{"formula": "BiInLiCs", "sg": "R3m", "xc": "PBEsol", "remark": "doubtful: the gap is so narrow that the bands may be inverted", "electron effective mass [m0]": 0.34}
{"formula": "PdCl2", "sg": "Pa-3", "xc": "HISS", "density of states within about 0.4 eV of the Fermi energy [states/eV per atom]": 0.518}
{"formula": "In4Al2Sr3", "sg": "C2/m", "xc": "AM05", "density of states within about 0.2 eV of the Fermi energy [states/eV per atom]": 0.395}
{"formula": "Al2Au2SeS3", "sg": "C2", "case": "keeping the Ag2Al2SeS3 lattice", "xc": "r2SCAN", "mh* (harmonic average over directions) [m0]": 0.674, "polycrystalline shear modulus in the Voigt-Reuss-Hill approximation [GPa]": 18.02, "Young's modulus E in the Hill approximation [GPa]": 45.92, "Hill-averaged Poisson ratio": 0.274, "polycrystalline longitudinal elastic wave velocity vl [km/s]": 3.135}
{"formula": "KPF6", "sg": "R-3", "case": "[0001], [11-20] shear strain component = +1.8%", "xc": "HISS", "electron effective mass [m0]": 0.59}
{"formula": "C4H10Br2CuN10", "sg": "P-1", "case": "pressure: 2 GPa", "xc": "HSE06+D3(BJ)", "total magnetic moment per atom [μB/atom]": 0.04}
{"formula": "Fe2ZnSi", "sg": "P4/mmm", "xc": "PBEsol", "density of states within about 0.2 eV of the Fermi energy [states/eV per atom]": 0.903, "avg. Fermi velocity vF [10⁵ m/s]": 2.815, "degree of spin polarisation around EF [%]": -66.03, "maximum spin magnetic moment on a single atom [Bohr magnetons]": 0.711, "MCA energy (positive for easy-axis anisotropy) [meV/atom]": 0.029, "uniaxial magnetocrystalline anisotropy constant Ku (positive for easy axis) [MJ/m³]": 0.424}
{"formula": "Al2Ga3P4As", "sg": "R3m", "case": "keeping the Ga3Al2P4Sb lattice", "xc": "HSE06", "computed energy gap [eV]": 2.03}